reaction Hf(MeCp)* → Hf(cyclo[C(CH2)CHCHCHCH])* + H* on Hf/N-terminated HfN(100) | harmonic transition-state theory on rev-vdW-DF2 (remark: this method missed its lab check on barriers; the barrier may be too low, as DFT didn't follow the whole path) | log10 of the forward rate constant in s⁻¹ (200 °C) 5.7 | log10 of the forward rate constant in s⁻¹ (300 °C) 6.9 | log10 of the forward rate constant in s⁻¹ (400 °C) 7.8 | log10 of the backward rate constant in s⁻¹ (300 °C, per site at unit coverages) 3.2
an adlayer of MoO2 on Mo(321), 1.11 nm² cell | r2SCAN+rVV10//rev-vdW-DF2 (remark: not checked against measurements; at best metastable in rev-vdW-DF2) | mean adsorption energy per adsorbate (negative if bound) (9.0 per nm²) -6.75 eV | mean adsorption energy per adsorbate (negative if bound) (10.8 per nm²) -5.87 eV